Simulation summary

titanium nickel silicide (TiNiSi₄) [R3̄m], (112̄0) face, 7.3 Å thin film | GGA-PBE | surface energy 1.41 J/m²
LaAu intermetallic [Cmcm], (0 1 0) face, 22.7 Å thin film | PET-OMat-S (machine-learned potential) | surface energy 0.55 J/m²